First-principles data

compound  space group  functional  remark  energy relative to the composition-weighted average of CsF and NaF in their Fm-3m forms [meV atom⁻¹]
ordered Cs0.5Na0.5F  #123  GGA-PBEsol  doubtful: the cell and its end members may not have kept one structure  222.4